DFT results

At the r²SCAN level, rhombohedral Zn7Zr6 (R-3m) shows a bulk modulus of 108 GPa.
At the GGA-PBEsol level, cubic In3Mg (Pm-3m) shows a bulk modulus of 45 GPa.
At the r²SCAN level, antifluorite Li2S (Fm-3m) shows a bulk modulus of 41 GPa. Measurements on it find a bulk modulus of 52 GPa.
According to GGA-PBEsol, orthorhombic Be3HgS3Se (Pmm2) has a bulk modulus of 82 GPa.
At the PET-OMat-S (machine-learned potential) level, rhombohedral Al3Rh3Si (R-3m) shows a bulk modulus of 172 GPa.
At the GGA-PBEsol level, tetragonal BaLa4Y4 (I4/mmm) shows a bulk modulus of 30 GPa.
At the rVV10 level, orthorhombic CTe2 (Cmce) (at 4 GPa) shows a bulk modulus of 25 GPa.
According to GGA-PBEsol, cubic BHf4P3 (Pm-3m) has a bulk modulus of 164 GPa.
According to HSE, tetragonal MoRh2TaTi2 (P4mm) has a bulk modulus of 182 GPa.
According to GGA-PBEsol, hexagonal CoRuTa (P63/mmc) has a bulk modulus of 283 GPa.
At the MACE-MPA-0 (machine-learned potential) level, monoclinic LuO7Si2Y (C2) shows a bulk modulus of 142 GPa.
At the PET-OMAD-S (machine-learned potential) level, orthorhombic ordered Si1.5Ge0.5C (C222) shows a bulk modulus of 146 GPa.
According to PET-OMat-S (machine-learned potential), tetragonal MoNi2TaTi2 (P4mm) has a bulk modulus of 164 GPa.
According to rVV10, rhombohedral Ag2I6Ir (R-3) has a bulk modulus of 25 GPa.
At the GGA-PBEsol level, Sc4PtNi2In (R-3m) shows a bulk modulus of 113 GPa.
At the PET-MAD-S 1.6 (machine-learned potential) level, orthorhombic CaCuP2Sr (Cmc21) shows a bulk modulus of 56 GPa.
At the MACE-MPA-0 (machine-learned potential) level, ZrNi6Ge6 (P6/mmm) shows a bulk modulus of 149 GPa.
At the rev-vdW-DF2 level, SnZnSe2 (P3m1) shows a bulk modulus of 27 GPa.
According to GGA-PBEsol, cubic CoMnSnZr (F-43m) has a bulk modulus of 182 GPa.
At the GGA-PBEsol level, BaMgAu (P4/nmm) shows a bulk modulus of 25 GPa.
According to PET-OMat-S (machine-learned potential), tetragonal FeP2RuSr (I-4m2) has a bulk modulus of 80 GPa.
According to GGA-PBEsol, tetragonal Ba3Pt4Sc (P4/mmm) has a bulk modulus of 70 GPa.
At the SevenNet-0 (machine-learned potential) level, tetragonal NiV (I41/amd) shows a bulk modulus of 195 GPa.
According to PET-OMat-S (machine-learned potential), monoclinic Mg5S2Te4Zn (Cm) has a bulk modulus of 41 GPa.